PBE+D3(BJ) gives the (001) surface of Ge (germanium) (hydrogen-terminated film, 8.5 Å thick) (remark: doubtful: it includes the strain energy of another functional's geometry) a surface energy relative to the bulk and H2 molecules of 0.728 J/m².